DFT results

formula  space group  functional  density of states within about 0.2 eV of the Fermi energy [states/eV per atom]
TiWRuAl₃  Amm2  r²SCAN+SOC  0.440